formula; symmetry; method; formation energy [eV/atom]
VPd6Al; P4/mmm, tetragonal; DFT-r2SCAN; -0.47
BaFe3Sn6; Cmcm, orthorhombic; DFT-r2SCAN; -0.06